Simulation summary

Calculations on a Zn atom (bonded to 5 O; 2.87 Å from the defect) at an O vacancy holding two H (charge 0; as two H on metals; the missing O was bonded to 2 Ga and 1 Zn; nearest metals Zn at 1.8 Å, Ga at 2.0 Å, Ga at 2.2 Å, In at 3.6 Å and Zn at 3.7 Å) in a-InGaZnO4 (cooling rate 270 K/ps) with LAK on r2SCAN geometries (remark: such values missed their lab check; a learned potential made the glass; includes a lasting rearrangement of the glass) yield a ⁶⁷Zn quadrupolar coupling constant C_Q of 15.8 MHz.